Simulation summary

With evGW0@r²SCAN, we obtain for SeO2 in P42/mbc (-3.6% uniaxial strain along [100]) a calculated energy gap of 5.6 eV.